Within GGA-PBEsol, ordered Mg0.5Cd0.5SnSi2O6 [C2] is found to have a mixing energy relative to CdSnSi2O6 and MgSnSi2O6 in the C2/c structure of 5.537 meV per atom.